Simulation summary

With r²SCAN, we obtain for the Pt$_{2}$GaSi$_{2}$(0001) surface (#194) (remark: on (0001), S nearest to Si, H to Pt) an E$_{a}$(H$_{2}$S* dissociation, r2SCAN) of 0.22 eV and an E$_{TS}$ for H$_{2}$S dissociation in r2SCAN of -0.041 eV.
With r²SCANh, we obtain for CaTm$_{2}$Te$_{4}$ (#10) (remark: 4f levels left out) a theoretical E$_{g}$ of 1.42 eV.
Calculations on VCr$_{11}$Si$_{24}$ (#22) with r²SCANh yield a theoretical E$_{g}$ of 0.34 eV.
With r²SCAN, we obtain for DyMgAg (#189) a volume per atom of 23.2 Å^3/atom.
With r²SCAN+rVV10, we obtain for a neutral Se vacancy in RhAsSe (P213) (Se-rich) a defect formation energy of 3.81 eV.
Calculations on Ta$_{4}$W$_{3}$ (#139) with r²SCAN yield a volume per atom of 17.0 Å^3/atom.
Calculations on TmFeO3 (Pnma) with r²SCAN+U yield a formation energy per atom of -2.93 eV per atom.
Calculations on InAlN$_{2}$ (#26) with DD-r²SCANH with spin-orbit coupling yield an excess of the smallest direct bandgap over the fundamental bandgap at the DD-r2SCANH level of 0.00 eV.
Calculations on the (10-10) surface of TiCrC2 (P63/mmc) with r²SCAN (remark: on (10−10), next to Cr) yield a r²SCAN co-adsorption energy of adjacent H$_{2}$ fragments of 0.17 eV.
With r²SCAN+rVV10, we obtain for Ba$_{3}$SbP (#14) a shear modulus G of 13 GPa and an elastic modulus of 35 GPa.
With PBEsol, we obtain for the WPd$_{7}$(116) surface (#139) a work function Φ of 5.03 eV.
Calculations on the (010) surface of ZrRhCu2 (Pmmn) with the study of adsorption in HSE06+D4 (starting from r²SCAN's structures) yield a ΔE_H* (HSE06+D4) of -0.819 eV.
Calculations on Pd$_{2}$Zn (#139) with r²SCAN yield a volume per atom of 14.2 Å^3/atom.
With band alignment (HSE06, as a correction to r²SCAN+rVV10), we obtain for the SrBi$_{2}$O$_{4}$(100) surface (#12) a HSE06 driving force for photocatalytic H₂ evolution at pH 7 of 2.53 eV, a depth of the valence band edge below the water oxidation level at pH 7 with the HSE06 hybrid functional of -0.04 eV and a min(HER margin, OER margin) at pH = 7 (HSE06, most stable surface) of -0.04 eV.
With r²SCAN+U, we obtain for Sr$_{2}$GdCu$_{3}$O$_{7}$ (#47) a shear modulus G of 57 GPa and an elastic modulus of 150 GPa.
Calculations on the Y$_{2}$Cu$_{2}$Zn(013) surface (#71) with r²SCAN yield a work function Φ of 3.35 eV.